According to HSE06, V$_{\mathrm{Si}}$[0] (site 10 of 11) in ordered Ge$_{0.0625}$Si$_{0.9375}$ (#25) (32-atom simulation cell) has a theoretical occupied-unoccupied gap of 0.000 eV.

According to r2SCAN, the (001) surface of IrPZr$_2$ (#11) (21.2 Å thin film) has an electronic DOS in a window of about ±0.2 eV centered on the Fermi energy of 0.611 states/eV per atom.

According to TASK, the (010) surface of La$_2$O$_6$W (#31) (8.8 Å thin film) has a CBM depth below vacuum of 2.44 eV.

According to PBEsol, the (10$\bar{1}$0) surface of Al$_5$Ni (#164) (9.8 Å thin film) has a specific surface energy of 1.16 J/m^2.

According to HSE06, Cu$_3$Ga$_9$In$_2$La$_6$Zn$_{10}$ (#3) (dopants far apart) (remark: doubtful: it includes the strain energy of another functional's geometry) has a binding energy E$_b$ of the defect pair (negative for attraction) of 0.219 eV.

According to evGW0@PBEsol, HSe$_2$Ta (#8) has a theoretical band gap of 2.50 eV.

According to HISS, a neutral Pt vacancy (site 1 of 5) in ScPt12Sn3 (P4/mmm) (32-atom cell) has an electronic DOS in a window of about ±0.4 eV centered on the Fermi energy of 0.330 states/eV per atom.

At the r2SCAN level, CsMo$_2$O$_8$V (#147) shows a largest local magnetic moment (spin contribution) of 1.490 Bohr magnetons.

According to PBEsol, BaPt4In6 (I-42m) has an elastic constant C$_{33}$ of 186.6 GPa, an elastic constant C$_{44}$ of 51.07 GPa, a polycrystalline Poisson's ratio ν (Hill average) of 0.286, an aggregate compressional wave velocity V$_P$ of 3.962 km/s, a S-wave velocity of the polycrystalline material of 2.168 km/s and an elastic Debye temperature θ$_D$ of 254.9 K.

At the BLYP level, GeMg$_2$O$_8$Sn$_2$ (#5) (remark: doubtful: it includes the strain energy of another functional's geometry) shows an E$_{mix}$ (ref. Mg$_2$Ge$_3$O$_8$ and Mg$_2$Sn$_3$O$_8$, both C2/m) of 17.20 meV atom⁻¹.

At the PBEsol+DMFT level, V$_{\mathrm{Sb}}$[0] in InNiSb (#216) (24-atom simulation cell) shows a highest long-lived on-site d-electron moment in the paramagnetic (PM) phase of 0.060 Bohr magnetons and a maximum short-time (τ = 0) d-shell moment of 0.960 Bohr magnetons.

At the r2SCAN level, V$_{\mathrm{Se}}$[0] (site 2 of 3) in Pb$_4$S$_4$Se$_3$Sn$_3$ (#8) (pure-element reservoirs, 42-atom supercell) shows a defect formation energy of 2.06 eV.

At the r2SCAN+D3(BJ)-ATM level, ordered Hg$_{0.75}$Zn$_{0.25}$Te (#121) (remark: doubtful: it includes the strain energy of another functional's geometry) shows a formation energy from the elements of -0.27 eV per atom.

At the HISS level, the (110) surface of RuZnZr$_2$ (#123) (6.9 Å thin film) shows an electronic DOS in a window of about ±0.2 eV centered on the Fermi energy of 0.525 states/eV per atom.

According to HISS, ordered In$_{0.75}$Ga$_{0.25}$ (#221) has an electronic DOS in a window of about ±0.4 eV centered on the Fermi energy of 0.379 states/eV per atom.

According to PBEsol, MgSc2Se (R-3m) has a lowest Γ-point phonon frequency excluding acoustic modes (imaginary reported as negative) of 146.0 1/cm.